Computed values

## PbHgSeTe [P2/m]
optPBE-vdW results
average DOS within approximately ±0.2 eV of the Fermi level: 0.282 states/eV per atom

## Co2PtSi5Ti [#156]
PET-OMat-S (machine-learned potential) results
frequency of the lowest Γ-point optical mode (negative values denote imaginary frequencies): 78.68 cm^-1

## Co3Pd5 [#123]
GGA-PBEsol results
remark: doubtful
magnetocrystalline anisotropy energy (positive for an easy axis): -0.069 meV/atom
MAE density (easy axis if positive): -0.839 MJ/m³

## BaPbS6Ta2 [#123]
HSE results
remark: doubtful
average DOS within approximately ±0.2 eV of the Fermi level: 0.215 states/eV per atom

## Ag3CoIn6Ni2 [#6]
GGA-PBEsol results
E_f: 0.0 eV atom⁻¹

## BaGe2Ru2 [#70], under 4.5 GPa
GGA-PBEsol results
mean atomic volume: 20 Å3/atom

## Se3SiSr2Te [#11]
r²SCAN results
mass density: 4.550 g/cm^3
⟨dNN⟩: 2.557 Å
lattice parameter along the a axis: 7.042 Å
unit-cell edge length b: 7.054 Å
lattice parameter c: 8.722 Å
angle β between the conventional lattice vectors a and c: 106.9 deg

## BaCaSr4 [#38]
GGA-PBEsol results
mean atomic volume: 51 Å3/atom